Calculated properties

compound	symmetry	system	method	remark	formation energy E_f [eV]
Ru5Rh4Pt	Pm	neutral Ru-on-Rh antisite (next to 2 Pt, 6 Rh and 4 Ru), 40-atom cell, from the pure elements	r²SCAN	-	-0.03
Ti3TaGe2Si6	C222	neutral Ti vacancy (next to 4 Ge and 6 Si), 48-atom cell, from the pure elements	PBEsol	-	3.62
orthorhombic Ag5CuSn2	Fmm2, orthorhombic	neutral Cu vacancy defect, relative to the pure elements, supercell of 32 atoms	HSE06	doubtful: it includes the strain energy of another functional's geometry	0.38
orthorhombic SrMg2Ti2O7	Imm2, orthorhombic	neutral O vacancy defect (next to 2 Ti), relative to the pure elements, supercell of 24 atoms	PBEsol	-	6.01
trigonal V6Ge2P	P31m, trigonal	neutral vanadium vacancy defect (14-fold site), relative to the pure elements, supercell of 27 atoms	PET-OMat-S (machine-learned potential)	-	1.65
SrCaSn	P31m	neutral Sr interstitial, 27-atom cell, from the pure elements	r²SCAN	doubtful	3.07
K2AuAsS4	P21/m	neutral K vacancy (11-fold site), 32-atom cell, from the pure elements	PET-MAD-S 1.6+D3(BJ) (machine-learned potential)	-	4.04
hexagonal Mg6ZnIn2	P-62m, hexagonal	neutral In vacancy defect, relative to the pure elements, supercell of 27 atoms	vdW-DF2	doubtful: it includes the strain energy of another functional's geometry	0.38
tetragonal NbPd12Sn3	P4/mmm, tetragonal	neutral Sn-on-Pd antisite (site 2 of 5), relative to the pure elements, supercell of 32 atoms	optB86b-vdW	doubtful: it includes the strain energy of another functional's geometry	2.10
SrAc2S2H4	I4/mmm	neutral Sr-on-Ac antisite, 45-atom cell, from the pure elements	r2SCAN+SOC	doubtful: it includes the strain energy of another functional's geometry	2.53
cubic Ce4Rh12Si	Im-3m, cubic	neutral Ce vacancy defect, relative to the pure elements, supercell of 34 atoms	N12	doubtful: it includes the strain energy of another functional's geometry	6.03
Ta3PbS6	P63/mcm	neutral Pb-on-S antisite, 40-atom cell, from the pure elements	r²SCAN	-	3.65
Be2Zn3Se5	R3m	neutral Se vacancy (site 3 of 5), 40-atom cell, from the pure elements	HSE06	-	3.75
orthorhombic ScAuO3	Cmmm, orthorhombic	neutral interstitial Au, relative to the pure elements, supercell of 30 atoms	PBEsol	-	3.62
tetragonal CaTi2Ir2	I4/mmm, tetragonal	neutral Ca vacancy defect, relative to the pure elements, supercell of 25 atoms	r2SCAN+SOC	doubtful: it includes the strain energy of another functional's geometry	3.53
hexagonal Mg3BN3	P63/m, hexagonal	neutral interstitial B, relative to the pure elements, supercell of 28 atoms	r²SCAN	-	4.13
trigonal Al5BN3As3	P3m1, trigonal	neutral B-on-Al antisite (site 1 of 5), relative to the pure elements, supercell of 48 atoms	r²SCAN	-	4.15
ilmenite-type CoMnO3	-	neutral interstitial Li atom, relative to the pure elements, supercell of 40 atoms	HSE06	doubtful: it includes the strain energy of another functional's geometry	-1.06
trigonal Y2Rh3PdIn2	P3m1, trigonal	neutral Pd-on-Y antisite (next to 6 In, 1 Pd and 7 Rh), relative to the pure elements, supercell of 32 atoms	r2SCAN+SOC	-	2.60
monoclinic PtSTe	C2/m, monoclinic	neutral Pt-on-S antisite, relative to the pure elements, supercell of 36 atoms	rVV10	-	0.67
Lu4Ru7Ge6	Im-3m	neutral Lu vacancy, 34-atom cell, from the pure elements	r²SCAN	-	4.67
tetragonal Mg3HfNi4	P4/mmm, tetragonal	neutral interstitial H atom, relative to the pure elements, supercell of 32 atoms	r2SCAN+SOC	doubtful: it includes the strain energy of another functional's geometry	-0.26
orthorhombic CaMg2Rh	Cmcm, orthorhombic	neutral Rh-on-Mg antisite, relative to the pure elements, supercell of 32 atoms	PET-OMat-S (machine-learned potential)	-	0.44
cubic NbVW2	F-43m, cubic	neutral vanadium vacancy defect, relative to the pure elements, supercell of 32 atoms	LAK	doubtful: it includes the strain energy of another functional's geometry	2.91
hexagonal BaPd6Ge4	P-6m2, hexagonal	neutral interstitial Ge, relative to the pure elements, supercell of 33 atoms	PET-OMat-S (machine-learned potential)	-	2.37
cubic LiLuNiSn	F-43m, cubic	neutral Li vacancy defect, relative to the pure elements, supercell of 32 atoms	WC	doubtful: it includes the strain energy of another functional's geometry	0.31
monoclinic ordered Sc0.5Ga0.5N	C2/m, monoclinic	neutral N vacancy defect (next to 2 Ga and 4 Sc), relative to the pure elements, supercell of 32 atoms	r2SCAN+D3(BJ)-ATM	-	3.76
rhombohedral ScZn2SbO6	R3, rhombohedral	neutral Sb-on-Sc antisite, relative to the pure elements, supercell of 40 atoms	PBEsol	-	7.00
rhombohedral NiCr2TiO6	R3, rhombohedral	neutral O vacancy defect (site 1 of 2), relative to the pure elements, supercell of 40 atoms	r²SCAN	-	5.63
orthorhombic CaCoOS	Cmc21, orthorhombic	neutral interstitial H atom, relative to the pure elements, supercell of 32 atoms	r2SCAN+rVV10	doubtful: it includes the strain energy of another functional's geometry	0.79
tetragonal CaRu2Zn2B	P4/mmm, tetragonal	neutral Ru vacancy defect, relative to the pure elements, supercell of 24 atoms	r²SCAN	-	2.12
orthorhombic Sc6Ir5Pt	Cmmm, orthorhombic	neutral Ir vacancy defect (site 2 of 3), relative to the pure elements, supercell of 36 atoms	BEEF-vdW	doubtful: it includes the strain energy of another functional's geometry	2.01